First-principles data

HSE06 on r²SCAN geometries run on amorphous phase of InGaZnO4 (3 K/ps quench), O atom (bonded to 2 In and 1 Ga; to 1 In, 1 Ga and 1 Zn without the defect; 2.98 Å from the defect) at an O vacancy holding one H (charge +1; as H on metal; the missing O was bonded to 2 In and 1 Zn; nearest metals Zn at 2.1 Å, In at 2.1 Å, In at 2.1 Å, Ga at 3.0 Å and Zn at 3.5 Å) (remark: such values missed their lab check; a learned potential made the glass) finished: ¹⁷O C_Q = 5.84 MHz
DFT (r2SCAN) run on amorphous In-Ga-Zn oxide (In:Ga:Zn = 5:1:3), O atom (bonded to 3 In and 1 Zn; 2.58 Å from the defect) at interstitial H (charge -1; as a hydroxyl; nearest metals Zn at 2.4 Å, Zn at 2.5 Å, In at 2.5 Å, In at 2.9 Å and In at 3.3 Å) (remark: such values missed their lab check; a learned potential made the glass; it may ionize in a larger cell; metals trap two of the electrons, and in HSE06 such forms are almost never as stable as charge +1; includes a lasting rearrangement of the glass) finished: ¹⁷O C_Q = -1.50 MHz, η (EFG) = 0.28
HSE06 on r²SCAN geometries run on amorphous InGaZnO_x (In/Ga/Zn molar ratio 10/1/1), O atom (bonded to 4 In; 2.29 Å from the defect) at interstitial H (charge +1; as a hydroxyl; nearest metals In at 2.5 Å, In at 2.6 Å, In at 2.6 Å, In at 2.9 Å and In at 3.1 Å) (remark: such values missed their lab check; a learned potential made the glass; the sign means little, as η is near 1) finished: ¹⁷O C_Q = 1.96 MHz
DFT (r2SCAN) run on amorphous In-Ga-Zn oxide (In:Ga:Zn = 2:1:3), O atom (bonded to 1 In, 1 Ga and 2 Zn; 3.76 Å from the defect) at interstitial H (charge -1; as a hydroxyl; nearest metals Zn at 2.4 Å, Zn at 2.6 Å, In at 2.7 Å, In at 2.7 Å and Zn at 2.8 Å) (remark: such values missed their lab check; a learned potential made the glass; it may ionize in a larger cell; metals trap two of the electrons, and in HSE06 such forms are almost never as stable as charge +1; includes a lasting rearrangement of the glass) finished: ¹⁷O C_Q = -2.48 MHz, η (EFG) = 0.83
HSE06 on r²SCAN geometries run on amorphous Ga-Zn oxide (Ga:Zn = 5:1), O atom (neighbours Ga at 1.86 Å (which has 5 O), Ga at 1.89 Å (5 O), Zn at 1.98 Å (5 O); 3.01 Å from the defect) at interstitial H (charge -1; as H on metal; nearest metals Ga at 1.6 Å, Ga at 2.4 Å, Ga at 2.9 Å, Ga at 3.0 Å and Zn at 3.1 Å) (remark: such values missed their lab check; a learned potential made the glass; usually not the lowest form at this charge) finished: ¹⁷O C_Q = -3.07 MHz, η (EFG) = 0.70
LAK on r²SCAN geometries run on In-Zn-O in the amorphous phase (In:Zn at. ratio 1:3), O atom (bonded to 1 In and 3 Zn at 1.95 to 2.22 Å), pristine structure from quench run 1 (remark: such values missed their lab check; a learned potential made the glass) finished: ¹⁷O C_Q = 1.78 MHz
LAK on r²SCAN geometries run on amorphous InGaZnO_x (In/Ga/Zn molar ratio 2/1/1), O atom (bonded to 2 In and 1 Zn; 3.95 Å from the defect) at interstitial H (charge -1; as H on metal; nearest metals Ga at 1.5 Å, In at 2.3 Å, In at 2.9 Å, In at 3.1 Å and In at 3.3 Å) (remark: such values missed their lab check; a learned potential made the glass; usually not the lowest form at this charge; includes a lasting rearrangement of the glass) finished: ¹⁷O C_Q = -2.29 MHz
LAK on r²SCAN geometries run on amorphous InGaZnO_x (In/Ga/Zn molar ratio 4/2/3), O atom (bonded to 2 In and 1 Ga; 3.27 Å from the defect) at interstitial H (charge -1; as H on metal; nearest metals Ga at 1.6 Å, Zn at 2.0 Å, In at 2.7 Å, Zn at 3.0 Å and Zn at 3.3 Å) (remark: such values missed their lab check; a learned potential made the glass; usually not the lowest form at this charge) finished: ¹⁷O C_Q = 4.96 MHz